First-principles data

Crystal & Symmetry & Functional & Shear modulus [GPa] & Young modulus [GPa] & observed \\
\hline
UZrMo4 & R3m & DFT-r2SCAN & 15 & 43 & - \\
YMgCu$_4$ & F$\bar{4}$3m & DFT-r2SCAN & 50 & 129 & - \\
NiAs-type NiTe & P6$_3$/mmc & DFT-r2SCAN & 35 & 85 & - \\
rhombohedral CuFeO$_2$ & - & r2SCAN+U & 53 & 142 & - \\
RbK3Na2Al2H12 & P4/nmm & DFT-r2SCAN & 24 & 57 & - \\
Sc$_2$Co$_4$SnGe & P4/mmm & DFT-PBEsol & 83 & 213 & - \\
Ni$_3$Mo$_8$N$_{12}$ & C2/m & DFT-r2SCAN & 156 & 395 & - \\
LiGaSi2As4 & I-4 & DFT-r2SCAN & 39 & 97 & - \\
SrFe$_5$OsO$_{11}$ & P$\bar{3}$m1 & r2SCAN+U & 69 & 182 & - \\
KBa$_5$Ni$_6$O$_{18}$ & P$\bar{6}$2m & DFT-r2SCAN & 28 & 76 & - \\
BaMnFe$_4$O$_8$ & P31c & r2SCAN+U & 53 & 141 & - \\
AlPO$_4$ & Cmmm & DFT-r2SCAN & 194 & 467 & AlPO4 (berlinite, P3121): shear modulus 33 GPa (298 K, isotropic average, constant electric field) \\
Mn5SiB2 & I4/mcm & DFT-r2SCAN & 135 & 317 & - \\
LaMgGaTe$_4$ & Pnma & r2SCAN+rVV10 & 11 & 31 & - \\
rutile MoO$_2$ & P4$_2$/mnm & r2SCAN+U & 99 & 263 & - \\
Ca$_2$ThTe$_4$ & Cmmm & DFT-r2SCAN & 18 & 44 & - \\
GeV$_2$O$_4$ & Fd$\bar{3}$m & r2SCAN+U & 84 & 219 & - \\
Mn5Si3B & P63/mcm & DFT-r2SCAN & 110 & 271 & - \\
Fe$_4$GaS$_8$ & F$\bar{4}$3m & DFT-r2SCAN & 42 & 105 & - \\
CdZn$_3$O$_4$ & I$\bar{4}$2m & DFT-r2SCAN & 32 & 90 & - \\
Cr$_2$AlC MAX phase & - & DFT-r2SCAN & 134 & 317 & shear modulus 116 GPa (sample of density 5.1 g/cm3), Young's modulus 285 GPa (ceramic) \\
MnAl$_3$N$_4$ & P$\bar{4}$m2 & DFT-r2SCAN & 102 & 261 & - \\
Co$_2$GeS$_4$ & I$\bar{4}$2m & DFT-r2SCAN & 28 & 71 & - \\
Ta$_2$CoB$_2$ & P4/mbm & DFT-PBEsol & 164.3 & 414 & - \\